Calculated properties

* Pd7SnP2 in No. 69: r2SCAN+D3(BJ) (remark: doubtful: it includes the strain energy of another functional's geometry) ΔEf -0.55 eV atom⁻¹
* CoNi2Cu3Al6 in No. 65, neutral nickel-on-copper antisite defect (next to 8 Al, 3 Cu and 3 Ni), 24-atom cell, chemical potentials of the pure elements: MS-PBEl (remark: doubtful: it includes the strain energy of another functional's geometry) ΔEf -0.85 eV
* Cr in No. 223, substitutional zirconium impurity (12-fold site), 1-in-32 replacement: r2SCAN+SOC (remark: doubtful: it includes the strain energy of another functional's geometry) energy of substitution 2.49 eV
* Mo2As2P in No. 8: r2SCAN-L (remark: doubtful: it includes the strain energy of another functional's geometry) ΔEf -0.33 eV atom⁻¹